Within DFT-r2SCAN, a (1 1 1)-oriented surface of Pd2Si (dipalladium silicide) (Fm-3m, No. 225) (d_slab = 13.1 Å) is found to have a density of states within about 0.2 eV of the Fermi energy of 0.415 states/eV per atom. The (100) surface of Ag3Te (I4/mmm) (10.7 Å film) was studied in r²SCAN+D4+SOC, where its density of states within about 0.2 eV of the Fermi energy equals 0.155 states/eV per atom.